Simulation summary

1. MeOH adsorbed on bare Ir(111), coverage 0.98 per nm², intact: r2SCAN+rVV10 shortest interfacial O-Ir bond, adsorbate O to substrate Ir 2.23 Å, largest change in C-O bond length on adsorption 0.024 Å, largest change in O-H bond length on adsorption 0.009 Å, largest change in C-H bond length on adsorption -0.005 Å